Calculated properties

Formula; Space group; Method; Remark; Calculated VBM–CBM gap [eV]; expt.
tetragonal DyS2 (dysprosium disulfide); P4/nmm; hybrid DFT (HSE06); 4f levels left out; 0.00; -
tetragonal Ba2AgZn4In3; P-4m2; DFT (r2SCAN); -; 0.00; -
TiV3Te8; R-3m; r2SCAN+rVV10; -; 0.00; -
monoclinic Nd(SH)2Cl; P2_1/m; DFT (r2SCAN); 4f levels left out; 2.96; -
Sr3CuMnO6; C2/c; r2SCAN+U; -; 1.57; -
rhombohedral InIrSe3; R-3; hybrid DFT (HSE06); -; 0.77; -
monoclinic SrSiS3; P2_1/c; hybrid DFT (HSE06); -; 4.16; -
orthorhombic SrCoO2Br; Cmcm; r2SCAN+U; -; 2.07; -
rhombohedral As2TeSe2; R-3m; hybrid DFT (HSE06); -; 0.59; As2TeSe2 (amorphous): optical gap = 1.0 eV (298 K, photon energy where absorption coefficient is about 8 cm-1, optical transmission)
Y4Mn5ZrO15; P1; hybrid DFT (HSE06); -; 1.41; -
monoclinic BiRhCl6; C2; hybrid DFT (HSE06); -; 2.69; -
monoclinic AlPSe4; C2/c; hybrid DFT (HSE06); -; 2.28; -